DFT results

Task: estimate the VASP (PBEsol, Makov-Payne) result for a four-coordinate vacancy with one Sn neighbor in the polar phase of HfO2 at a relative chemical potential Δμ(O) of −2 eV.
Answer: thermodynamic trap depth for the first electron 2.33 eV, optical trap energy of the first electron 3.61 eV and effective U -0.445 eV

Task: estimate the r²SCAN result for KSr5TaO8 in Immm.
Answer: volume per atom 17.4 Å^3/atom

Task: estimate the r²SCAN+rVV10 result for ThP2 in Fm-3m (remark: the magnetic order is undecided).
Answer: magnetic moment 0.00 μ_B/atom

Task: estimate the r²SCAN result for YTcSi in P4/nmm (without spin polarization).
Answer: crystallographic density Dx 6.23 g/cm³, cohesive energy per atom 5.63 eV/atom and density of states at the Fermi energy 0.977 per eV per atom

Q: What does our DFT code (PBE) give for Au on 3-plane ZnS on GaP(110)?
A: The electron SBH is 1.76 eV, the log10 of the midgap density of states is 12.88 per eV and cm² and the work per unit area to separate the interface into two free surfaces is 0.899 J m-2.

Q: What does RPBE give for the (10-10) surface of Pt2GaSn2 in P63/mmc?
A: The RPBE Ead(CH3) is 0.87 eV.

Task: estimate the r²SCAN+rVV10 result for Cd2(PO4)(OH) in P-1.
Answer: E_f -1.83 eV/atom

Q: What does r²SCAN+rVV10 give for CsAgBr2 in P-4m2?
A: The E_f is -1.22 eV/atom.

Q: What does r²SCAN give for SrIrBe2 in R-3m?
A: The E_f is -0.36 eV/atom.

Q: What does r²SCAN give for the (111) surface of HfZr2 in C2/m?
A: The electron work function is 3.76 eV.

Q: What does r²SCAN+rVV10 give for the (310) surface of LaAuAs2 in Pnma?
A: The surface energy σ is 1.00 J m-2.

Task: estimate the HSE (33% exact exchange) defect energies in mass action result for Na-doped SnS (10^18 cm⁻³) grown at 700 °C with an anion share of 1.
Answer: log₁₀(p/cm⁻³) 19.76, log10 of the compensating charge density in e/cm³ 15.46 and dopant supersaturation -0.548 eV

Q: What does harmonic phonons (r²SCAN+rVV10, with PBEsol's Born charges) give for GdOCl in R-3m?
A: The lowest zone-centre optical mode frequency calculated with r2SCAN (negative if imaginary) is 87 cm^-1, the highest Γ-point phonon frequency without LO-TO splitting (r2SCAN) is 494 cm^-1, the lowest phonon frequency at cell-doubling wave vectors from r2SCAN (negative values denote imaginary modes) is 15 cm^-1, the largest imaginary phonon frequency (r2SCAN, given as negative, 0 if none) is 0 cm^-1, the highest lattice vibrational frequency from the r2SCAN meta-GGA is 554 cm^-1 and the first moment of the normalized r2SCAN phonon density of states is 245 cm^-1.

Task: estimate the PET-MAD, by classical dynamics result for PbThTe3 in Pnma (element: Pb, temperature: 800, vacancies: 2) (remark: an upper limit).
Answer: log10 of the Pb tracer diffusion coefficient (or its upper bound) at 800 K with 2% Pb vacancies, from MD with a universal interatomic potential -8.02 cm²/s

As measured, SnS2 (P-3m1) has a formation enthalpy of -153.55 kJ/mol (298 K).
Task: estimate the HSE06+D3 result for 1T-SnS2.
Answer: E_f -0.52 eV/atom

Q: What does PBE give for the (001) surface of BaRh2P2 in I4/mmm (different surface termination)?
A: The surface energy σ is 0.72 J m-2.